Computed values

monoclinic BiSbTe3 (C2/m, no. 12) / r²SCAN+D3(BJ) / mean first-shell distance ⟨R⟩ for the Te site: 2.953 Å
monoclinic GaAlTe3 (Cm, no. 8) / PBEsol / mean first-shell distance ⟨R⟩ for the Te site: 2.751 Å
monoclinic MnCr2Te4 (C2/m, no. 12) / PBEsol / mean first-shell distance ⟨R⟩ for the Te site: 2.719 Å